formula & symmetry & case & functional & remark & result \\
\hline
vysotskite (PdS) & P42/m & Nd on Pd's site, site 4j at 0.47 0.26 0 & r2SCAN with HSE06 band edges & 4f levels left out & (+1/0) defect level above the top of the valence band 0.83 eV; (+1/0) defect level below the bottom of the conduction band 0.02 eV \\
bismuth iodide & P$\bar{3}$1m, no. 162 & tin replacing bismuth & HSE06 hybrid DFT & - & (+1/0) defect level above the top of the valence band 1.03 eV; (+1/0) defect level below the bottom of the conduction band 1.85 eV; (0/-1) defect level above the top of the valence band 1.20 eV; (0/-1) defect level below the bottom of the conduction band 1.68 eV \\